First-principles data

LaF₃(0001) surface, ligand transfer F* + SiF2Cl2 → Cl* + SiF3Cl, which hands Cl to a top La atom (originally bonded to 9 F), lateral cell area of 1.33 nm² by RPBE//r2SCAN+rVV10 (remark: not checked against measurements) -> relative energy of the most stable bound configuration found, referenced to the separated reactants -0.06 eV
fluorinated w-ZnO(101̄0) (11.9 F/nm²), ligand transfer F* + AlF(CH3)2 → CH3* + AlF2(CH3), which hands CH3 to a top Zn atom (originally bonded to 4 F and 1 O), lateral cell area of 1.34 nm² by rev-vdW-DF2//r2SCAN+rVV10 (remark: not checked against measurements; the surface is metastable, as it has a lower form) -> relative energy of the most stable bound configuration found, referenced to the separated reactants -2.26 eV, energy of the separated products relative to the most strongly bound state found 1.76 eV
amorphous-phase AlOF, ligand transfer F* + Zn(C2H5)2 → C2H5* + ZnF(C2H5), which hands C2H5 to a top Al atom (originally bonded to 4 F and 2 O), lateral cell area of 1.39 nm² by rev-vdW-DF2//r2SCAN+rVV10 (remark: not checked against measurements; one site of one small amorphous model; the starting site has a lower form) -> relative energy of the most stable bound configuration found, referenced to the separated reactants -1.23 eV
CuCl(110), ligand transfer Cl* + Al(CH3)3 → CH3* + AlCl(CH3)2, which hands CH3 to a top Cu atom (originally bonded to 3 Cl), 1.60 nm² cell by r2SCAN+rVV10 (remark: not checked against measurements; the whole slab distorted, so it may not be the real surface) -> relative energy of the most stable bound configuration found, referenced to the separated reactants -0.95 eV